formula  space group  system  method  remark  result
amorphous In-Ga-Zn-O (In:Ga:Zn = 1:2:1)  -  In atom (with a share of the trapped electrons; neighbours O at 2.07, 2.14 and 2.18 Å; nearest metal In at 2.84 Å; 3.03 Å from the defect) at interstitial H (charge -1; as a hydroxyl; nearest metals Ga at 2.3 Å, Ga at 2.3 Å, Zn at 2.8 Å, Zn at 3.0 Å and In at 3.0 Å)  HSE06 ΔSCF on r2SCAN geometries  not checked against measurements; a learned potential made the glass; metals trap two of the electrons, and in HSE06 such forms are almost never as stable as charge +1; includes a lasting rearrangement of the glass; without the cell's charged background, about 0.2 eV higher per unit of positive charge  In 3d core-level shift (CLS) from the mean In binding energy in the pristine film -0.59 eV
amorphous In-Ga-Zn oxide (In:Ga:Zn = 1:1:2)  -  In atom (neighbours O at 2.07, 2.08, 2.11, 2.22, 2.32 and 2.39 Å; nearest metal Ga at 2.98 Å), defect-free, quenched sample 7  r2SCAN ΔSCF  not checked against measurements; a learned potential made the glass  In 3d core-level shift (CLS) from the mean In binding energy in the pristine film -0.29 eV
amorphous In-Ga mixed oxide with a molar In-to-Ga ratio of 1:2  -  In atom (neighbours O at 2.08, 2.08, 2.11, 2.12 and 2.24 Å; nearest metal Ga at 2.91 Å; 2.49 Å from the defect) at an O vacancy (charge +2; the missing O was bonded to 2 In and 1 Ga; nearest metals Ga at 2.2 Å, In at 2.5 Å, Ga at 2.5 Å, In at 2.9 Å and In at 3.5 Å)  LAK ΔSCF on r2SCAN geometries  not checked against measurements; a learned potential made the glass; without the cell's charged background, about 0.2 eV higher per unit of positive charge  In 3d core-level shift (CLS) from the mean In binding energy in the pristine film -0.20 eV
amorphous In-Ga-Zn-O (In:Ga:Zn = 2:3:1)  -  In atom (with a share of the trapped electrons; neighbours O at 2.14, 2.15 and 2.17 Å; nearest metal Ga at 2.69 Å; 1.69 Å from the defect) at an O vacancy (charge 0; the missing O was bonded to 1 In and 2 Ga; nearest metals Ga at 1.6 Å, In at 1.7 Å, Ga at 2.8 Å, Ga at 3.2 Å and Ga at 3.6 Å)  r2SCAN ΔSCF  not checked against measurements; a learned potential made the glass; includes a lasting rearrangement of the glass  In 3d core-level shift (CLS) from the mean In binding energy in the pristine film -0.27 eV
Al2O3/As-terminated In0.5Ga0.5As(001)  -  In atom (bonded to 1 H at 2.11 Å and 3 As at 2.56 to 2.58 Å; bonded to the added H; 8.0 Å into the In0.5Ga0.5As from the interface) at interstitial H (charge +1; 9.0 Å into the In0.5Ga0.5As from the interface) in a stack  PBEsol ΔSCF on HSE06 geometries  atoms' shifts narrowly missed their lab check; one small model of the interface; the alloy is an ordered stand-in  defect-induced shift in the In 3d binding energy of the same atom 0.63 eV; In 3d initial-state shift referenced to the same atom without the defect 0.63 eV; screening part of the defect-induced In 3d core-level shift (same atom, with vs. without the defect) 0.00 eV
amorphous In-Zn mixed oxide with a molar In-to-Zn ratio of 2:1  -  In atom (neighbours O at 2.10, 2.10 and 2.12 Å; H at 1.87 and 1.89 Å; nearest metal In at 3.15 Å; 1.7 Å from the defect) at an O vacancy holding two H (charge 0; as two H on metals; the missing O was bonded to 4 In; nearest metals In at 1.7 Å, In at 2.4 Å, In at 2.4 Å, In at 2.8 Å and Zn at 3.7 Å)  HSE06 ΔSCF on r2SCAN geometries  not checked against measurements; a learned potential made the glass; includes a lasting rearrangement of the glass  In 3d core-level shift (CLS) from the mean In binding energy in the pristine film 0.27 eV
amorphous In-Ga-Zn oxide (In:Ga:Zn = 1:3:2)  -  In atom (with a share of the trapped electrons; neighbours O at 2.11, 2.22, 2.35, 2.45 and 2.49 Å; nearest metal In at 2.74 Å; 5.95 Å from the defect) at interstitial H (charge -1; as a hydroxyl; nearest metals Ga at 2.3 Å, Zn at 2.5 Å, Zn at 3.0 Å, In at 3.2 Å and Zn at 3.4 Å)  r2SCAN ΔSCF  not checked against measurements; a learned potential made the glass; metals trap two of the electrons, and in HSE06 such forms are almost never as stable as charge +1; without the cell's charged background, about 0.2 eV higher per unit of positive charge  In 3d core-level shift (CLS) from the mean In binding energy in the pristine film -0.77 eV
amorphous In-Ga mixed oxide with a molar In-to-Ga ratio of 1:1  -  metal with a share of the trapped electrons at an O vacancy (charge 0)  LAK ΔSCF on r2SCAN geometries  not checked against measurements; a learned potential made the glass; some sites may ionize in a larger cell; some sites aren't minima in HSE06; some sites include a lasting rearrangement of the glass  In 3d core-level shift (CLS) averaged over 31 In sites and referenced to the mean In binding energy in the defect-free film -0.32 eV; minimum In 3d core-level binding-energy shift over 31 In sites (relative to the In mean in the defect-free film) -0.87 eV; In 3d core-level binding energy shift relative to the In average in the defect-free film (maximum over 31 sites where the atom is In) 0.18 eV; site-to-site variation (1σ) in the In 3d core-level shift across the 31 sites where the atom in question is In 0.26 eV; mean In 3d core-level binding-energy shift over the 4 sites bonded to 3 O (relative to the In mean in the defect-free film) -0.16 eV; mean In 3d core-level binding-energy shift over the 20 sites bonded to 4 O (relative to the In mean in the defect-free film) -0.31 eV
amorphous In-Ga-Zn-O (In:Ga:Zn = 2:1:3)  -  metal with a share of the trapped electrons at an O vacancy holding one H (charge -1; with two electrons trapped on metals)  LAK ΔSCF on r2SCAN geometries  not checked against measurements; a learned potential made the glass; without the cell's charged background, about 0.2 eV higher per unit of positive charge; most sites may ionize in a larger cell; some sites aren't minima in HSE06; some sites include a lasting rearrangement of the glass; most sites are probably less stable than at charge +1  In 3d core-level shift (CLS) averaged over 27 In sites and referenced to the mean In binding energy in the defect-free film -0.42 eV; minimum In 3d core-level binding-energy shift over 27 In sites (relative to the In mean in the defect-free film) -1.15 eV; In 3d core-level binding energy shift relative to the In average in the defect-free film (maximum over 27 sites where the atom is In) 0.08 eV; mean In 3d core-level binding-energy shift over the 4 sites bonded to 3 O (relative to the In mean in the defect-free film) -0.35 eV; mean In 3d core-level binding-energy shift over the 16 sites bonded to 4 O (relative to the In mean in the defect-free film) -0.41 eV; mean In 3d core-level binding-energy shift over the 4 sites bonded to 5 O (relative to the In mean in the defect-free film) -0.67 eV
alpha-OSn  P4/nmm  complex of Sn-site In and Sn-site Y (InSn–YSn), charge 0, atom: In with 4 O at 2.33 to 2.36 Å, part of the defect  HSE06 ΔSCF on r2SCAN geometries  such values missed their lab check, which had only other elements  In 3d XPS chemical shift vs. In on the Sn site (q = -1) 0.39 eV
amorphous In-Ga-Zn oxide (In:Ga:Zn = 2:1:1)  -  In atom (with a share of the trapped electrons; neighbours O at 2.20, 2.20, 2.25, 2.29 and 2.37 Å; nearest metal In at 2.78 Å; 3.38 Å from the defect) at interstitial H (charge -1; as a hydroxyl; nearest metals In at 2.4 Å, Ga at 2.5 Å, In at 2.8 Å, In at 2.8 Å and In at 3.2 Å)  HSE06 ΔSCF on r2SCAN geometries  not checked against measurements; a learned potential made the glass; it may ionize in a larger cell; metals trap two of the electrons, and in HSE06 such forms are almost never as stable as charge +1; includes a lasting rearrangement of the glass; without the cell's charged background, about 0.2 eV higher per unit of positive charge  In 3d core-level shift (CLS) from the mean In binding energy in the pristine film -0.81 eV
amorphous In-Ga-Zn-O (In:Ga:Zn = 1:3:6)  -  random atom, defect-free  r2SCAN ΔSCF  not checked against measurements; a learned potential made the glass  mean In 3d core-level binding-energy shift over 16 sites (relative to the In mean in the defect-free film) 0.09 eV; minimum ΔEB(In 3d) over 16 sites, referenced to the mean for In in the defect-free film -0.29 eV; shift in In 3d core-electron binding energy (ΔCEBE) from the In average of the film without defects, maximum of 16 sites 0.42 eV; 1-standard-deviation spread of the In 3d XPS chemical shift over 16 sites 0.24 eV; mean In 3d core-level binding-energy shift over the 8 sites bonded to 5 O (relative to the In mean in the defect-free film) 0.07 eV; mean In 3d core-level binding-energy shift over the 7 sites bonded to 6 O (relative to the In mean in the defect-free film) 0.08 eV
amorphous In-Ga-Zn-O (In:Ga:Zn = 5:1:3)  -  In atom (with a share of the trapped electrons; neighbours O at 2.16, 2.33, 2.41 and 2.51 Å; nearest metal In at 2.86 Å; 2.0 Å from the defect) at an O vacancy holding one H (charge -1; as H on metal; the missing O was bonded to 3 In and 1 Zn; nearest metals In at 2.0 Å, In at 2.0 Å, Zn at 2.3 Å, In at 2.5 Å and In at 3.7 Å)  HSE06 ΔSCF on r2SCAN geometries  not checked against measurements; a learned potential made the glass; it may ionize in a larger cell; metals trap two of the electrons, and in HSE06 such forms are almost never as stable as charge +1; without the cell's charged background, about 0.2 eV higher per unit of positive charge  In 3d core-level shift (CLS) from the mean In binding energy in the pristine film -0.42 eV
non-crystalline Al2O3 layer over a non-crystalline In3GaZn2O8 underlayer  -  In atom (bonded to 4 O at 2.04 to 2.32 Å and 1 Zn at 2.95 Å; 2.0 Å from the defect's centre; 7.0 Å into the amorphous In3GaZn2O8 from the interface) at an O vacancy (charge 0; 5.2 Å into the amorphous In3GaZn2O8 from the interface) in a stack  HSE06 ΔSCF  atoms' shifts narrowly missed their lab check; one small model of the interface  defect-induced shift in the In 3d binding energy of the same atom -0.26 eV
amorphous In-Ga-Zn-O (In:Ga:Zn = 3:2:1)  -  In atom (neighbours O at 2.12, 2.14, 2.16, 2.18, 2.19 and 2.19 Å; nearest metal Ga at 2.95 Å), defect-free quenched configuration #3  HSE06 ΔSCF on r2SCAN geometries  not checked against measurements; a learned potential made the glass  In 3d core-level shift (CLS) from the mean In binding energy in the pristine film -0.52 eV
amorphous In-Ga-Zn-O (In:Ga:Zn = 3:1:1)  -  metal with a share of the trapped electrons at an O vacancy holding one H (charge -1; with two electrons trapped on metals)  LAK ΔSCF on r2SCAN geometries  not checked against measurements; a learned potential made the glass; without the cell's charged background, about 0.2 eV higher per unit of positive charge; most sites may ionize in a larger cell; some sites include a lasting rearrangement of the glass; most sites are probably less stable than at charge +1  In 3d core-level shift (CLS) averaged over 33 In sites and referenced to the mean In binding energy in the defect-free film -0.44 eV; minimum In 3d core-level binding-energy shift over 33 In sites (relative to the In mean in the defect-free film) -0.98 eV; In 3d core-level binding energy shift relative to the In average in the defect-free film (maximum over 33 sites where the atom is In) -0.10 eV; mean In 3d core-level binding-energy shift over the 7 sites bonded to 3 O (relative to the In mean in the defect-free film) -0.65 eV; mean In 3d core-level binding-energy shift over the 21 sites bonded to 4 O (relative to the In mean in the defect-free film) -0.41 eV; mean In 3d core-level binding-energy shift over the 3 sites bonded to 5 O (relative to the In mean in the defect-free film) -0.34 eV